We ran r2SCAN+rVV10 on a coherent periodic TiO2/GeO2 multilayer in the anatase structure with (001)-oriented layers (2/1 cation-plane stacking, zero stress, C2/c symmetry) (remark: not checked against measurements) and found that its Ge-site ECoN is 6, its largest germanium shift from the ideal position is 0.04 Å and its largest oxygen shift from the ideal position is 0.12 Å.